When the (110) surface of Hf8C2N3 (C2/m) (11.0 Å slab) is calculated with DFT (LDA), the work function Φ is 2.94 eV. When Al replacing Ga (4-fold site) in Ga3ZnAu4Ba2 (C222) (1-in-9 replacement) is calculated with vdW-DF-cx (remark: doubtful: it includes the strain energy of another functional's geometry), the substitution energy E_sub is -0.06 eV. We ran DFT-HSE06 on Pt substituting for Cu (9-fold site) in Sc3Cu4Sn2 (P31m) (1 in 12) and found that its density of states within about 0.4 eV of the Fermi energy is 0.436 states/eV per atom. When HfZrS (Imm2) is calculated with PET-OMat-S (machine-learned potential), the transverse sound velocity v_t of the polycrystalline aggregate is 2.618 km/s and the Debye temperature derived from elastic moduli is 321.0 K. We ran optPBE-vdW on Ta replacing Ti in W6Ti (R-3m) (1-in-4 replacement) (remark: doubtful: it includes the strain energy of another functional's geometry) and found that its substitution energy E_sub is 0.16 eV. We ran DFT-r2SCAN on a neutral O vacancy defect (next to 1 Li and 1 Ta) in Ta2Ba3LiO9 (P-3m1) (relative to the pure elements, supercell of 30 atoms) and found that its formation energy is -0.36 eV. We ran DFT-PBEsol on the (100) surface of Cd4MnS4Se (I-4) (4.6 Å film) and found that its surface formation energy is 0.62 J/m2. When Ca2AuBi (Fm-3m) is calculated with DFT-PBEsol, the atomic volume is 26.3 Å³ per atom. We ran DFT-PBEsol on As replacing Mn in Cu3Au-type Pt3Mn (1-in-8 replacement) and found that its substitution energy E_sub is 1.11 eV. When S replacing O (1-fold site) in Mo2InRbO8 (P-3m1) (1-in-24 replacement) is calculated with PBEsol+DMFT, the maximum long-time d-shell magnetic moment in the paramagnetic phase is 0.000 Bohr magnetons and the largest instantaneous d-electron local moment is 1.617 Bohr magnetons. When ZnCP2 (I-42d) is calculated with DFT-PBEsol, the theoretical VBM–CBM gap is 0.71 eV. We ran DFT-r2SCAN on Sn replacing Hf in TaHf2Ca3N6 (C2/m) (1-in-6 replacement) and found that its density of states within about 0.4 eV of the Fermi energy is 0.165 states/eV per atom.